Calculated properties

HSE06 run on SrRh2Ga2 (0 1 0) surface (space group Fddd, no. 70), 10.5 Å thin film finished: calculated band gap = 0.00 eV
HSE06 run on LaIrGe2 (space group Cmcm, no. 63) finished: calculated band gap = 0.00 eV